Task: estimate the r²SCAN result for Zr4AuZn5 [C2/m].
Answer: elastic constant (C44) 59.3 GPa, elastic constant (C55) 40.9 GPa, elastic constant (C66) 79.5 GPa, elastic constant (C15) -8.6 GPa, elastic constant (C25) 16.7 GPa and elastic constant (C35) -7.9 GPa

Q: What does r²SCAN give for Ag₂CuAl [P4mm]?
A: The elastic constant (C11) is 148 GPa, the elastic constant (C12) is 101 GPa, the elastic constant (C13) is 109 GPa, the elastic constant (C33) is 126 GPa, the elastic constant (C44) is 68.7 GPa and the elastic constant (C66) is 64.8 GPa.

Task: estimate the r²SCAN result for YZrF₇ [P2₁].
Answer: elastic constant (C11) 95.1 GPa, elastic constant (C12) 55.7 GPa, elastic constant (C13) 23.7 GPa, elastic constant (C22) 67.5 GPa, elastic constant (C23) 16.1 GPa and elastic constant (C33) 133 GPa

Task: estimate the r²SCAN+U result for Na₂Co₅Mo₄O₁₆Cl₄ [P1̄].
Answer: elastic constant (C45) 4.4 GPa, elastic constant (C46) -2.2 GPa and elastic constant (C56) -3.3 GPa